Simulation summary

| Formula | Space group | System | Method | Remark | Energy of substitution [eV] |
|---|---|---|---|---|---|
| B20 NiSi | P213 | Bi replacing Ni (Bi_Ni), 1/16 substitution | hybrid DFT (HSE06) | doubtful: it includes the strain energy of another functional's geometry | 5.78 |
| Be2Sn2P3As | C2 | Pb replacing Sn (Pb_Sn), 1/12 substitution | DFT-PBEsol | - | 0.84 |
| MgCdHg2Te4 | R3m | Al substituting for Cd, 1 in 4 | MACE-MPA-0 (machine-learned potential) | - | 0.48 |
| L12 TiPd3 | - | Ga replacing Ti (Ga_Ti), 1/8 substitution | DFT-PBEsol | - | 0.21 |
| CuInSi2O6 | R3 | B replacing Si (B_Si) (site 1 of 2), 1/8 substitution | rMS-RPBEl | doubtful: it includes the strain energy of another functional's geometry | 2.66 |
| In3GaAl2N6 | R3 | Si replacing Ga (Si_Ga), 1/4 substitution | rev-vdW-DF2 | doubtful: it includes the strain energy of another functional's geometry | -0.29 |
| Cu2Al2S3Te | C2 | As replacing Te (As_Te), 1/4 substitution | DFT-PBEsol | doubtful | 0.75 |
| orthorhombic PtSi | Pnma | Zr substituting for Pt, 1 in 16 | DFT-PBEsol | - | 0.78 |
| InAl3B2As6 | P1 | Hg substituting for B (site 1 of 2), 1 in 4 | DFT (LDA) | doubtful: it includes the strain energy of another functional's geometry | -0.87 |
| InGaS3 | P61 | Pb replacing In (Pb_In), 1/6 substitution | MS-PBEl | doubtful: it includes the strain energy of another functional's geometry | 1.39 |
| SrAgVO4 | P21/m | Ti replacing vanadium (Ti_V), 1/4 substitution | DFT-PBEsol | - | 0.44 |
| IrPdNi2Si2 | P4mm | Ge substituting for Si (next to 1 Ir, 4 Ni and 4 Pd), 1 in 8 | PET-OMAD-S (machine-learned potential) | - | 0.80 |
| NbS | P-3m1 | Ti substituting for Nb, 1 in 18 | PET-MAD-S 1.6 (machine-learned potential) | - | -1.02 |
| Fe13Co2Ni | P4/mmm | Mn substituting for Co (site 1 of 2), 1 in 4 | DFT-PBEsol | - | 0.44 |
| VSiC2 | P3m1 | Bi replacing Si (Bi_Si) (site 2 of 3), 1/12 substitution | rMS-RPBEl | doubtful: it includes the strain energy of another functional's geometry | 3.78 |
| Zn2SiO4 phase II | - | Pb replacing Zn (Pb_Zn), 1/8 substitution | DFT (LDA) | doubtful: it includes the strain energy of another functional's geometry | 1.82 |
| Sr2SnO4 | P42/ncm | Ba replacing Sr (Ba_Sr), 1/8 substitution | DFT (r2SCAN) | - | 0.28 |
| Ti5Se4 | I4/m | Fe substituting for Ti (12-fold site), 1 in 15 | MACE-MPA-0 (machine-learned potential) | - | 1.21 |
| N5S5Cl | C2/c | As replacing N (As_N) (site 1 of 3), 1/20 substitution | r2SCAN+D3(BJ) | doubtful | -0.02 |
| CsHF | C2/m | K replacing Cs (K_Cs), 1/8 substitution | DFT (r2SCAN) | - | 0.05 |
| In6Se3S5 | R3m | Pb replacing In (Pb_In) (next to 4 S), 1/12 substitution | DFT (r2SCAN) | - | -0.24 |
| Sc3Cu2Al7 | C2/m | Si replacing Al (Si_Al) (6-fold site), 1/21 substitution | MACE-MPA-0 (machine-learned potential) | - | 0.18 |
| BaPtCu | P-6m2 | Au replacing Pt (Au_Pt), 1/8 substitution | r2SCAN+rVV10 | - | 0.06 |
| CdSn5Te6 | C2/m | Sb replacing Sn (Sb_Sn) (site 1 of 3), 1/15 substitution | hybrid DFT (HSE06) | doubtful: it includes the strain energy of another functional's geometry | 0.86 |
| SrMgAuAg | R3m | Hf replacing Sr (Hf_Sr), 1/13 substitution | DFT (r2SCAN) | - | 2.08 |
| Ba2TaNbO6 | Fm-3m | Fe substituting for Ta, 1 in 4 | DFT-PBEsol | - | 2.66 |
| AlB2-type TiB2 | P6/mmm | Ga substituting for Ti, 1 in 8 | DFT (LDA) | doubtful: it includes the strain energy of another functional's geometry | 5.68 |
| CdZn5SSe5 | P3m1 | Ga substituting for Zn (site 1 of 5), 1 in 15 | SevenNet-0+D3(BJ) (machine-learned potential) | - | 0.33 |
| IrCo6Ni5 | Cmmm | Pd substituting for Co (next to 4 Co, 2 Ir and 6 Ni), 1 in 18 | r2SCAN+rVV10 | doubtful: it includes the strain energy of another functional's geometry | 0.31 |
| Sr2CaPbSe4 | P2/m | Bi substituting for Pb, 1 in 4 | optB88-vdW | doubtful: it includes the strain energy of another functional's geometry | 1.82 |
| Ta2Nb4As3P3 | Cm | V substituting for Nb (site 1 of 4), 1 in 12 | hybrid DFT (HSE06) | - | 0.71 |
| alpha-SnS | Pnma | Cd substituting for Sn, 1 in 16 | r2SCAN+rVV10 | - | 0.22 |